Computed values

A fluorine–nitrogen defect pair (F_O–N_O) in cubic yttrium(III) oxide (charge -1, spin 1/2, about C1 symmetry, nucleus: Y with 5 O at 2.23 to 2.36 Å and 1 F at 2.32 Å, with the most spin) was studied in DFT-HSE06 (remark: hardly checked against measurements for such a metal; this charge is never the stable one; the orbital term is left out, and may be large; the isotropic part lacks core polarization), where its isotropic ⁸⁹Y hyperfine coupling a equals -33.6 MHz and its axial ⁸⁹Y hyperfine coupling b (A∥ = a + 2b) equals -3.25 MHz.